Calculated properties

amorphous HfO2 with 6.7 OH per nm², band of the symmetric Hf-O stretch of OH bonded to two Hf (mixed with the Hf-O stretch of OH bonded to Hf; one mode per cell) at the reacting site before the step O-H* + MoO2Cl2 → O-MoO2Cl* + HCl, 1.2 nm² cell | r2SCAN+rVV10 (remark: one small patch, and a learned potential made the glass; less sure, as it couples to atoms that were held) | band composition (share of the assigned motion): 50 %
amorphous SiO2 with 4.1 OH/nm², band of the Si-O stretch of OH bonded to Si (mixed with the motion of the slab's own bonds; the lower in wavenumber of 2 such; one mode per cell) at the reacting site before the step O-H* + SiHCl3 → O-SiHCl2* + HCl, 1.5 nm² cell | r2SCAN+rVV10 (remark: one small patch, and a learned potential made the glass; less sure, as it couples to atoms that were held) | band composition (share of the assigned motion): 76 %